Calculated properties

According to r2SCAN+rVV10, monoclinic silver hafnium telluride Ag2HfTe3 in P21/m has an electrons per atom (filled shells, Te 5p) of 4.5 and a band centre from the valence band top (filled shells, Te 5p) of -2.96 eV.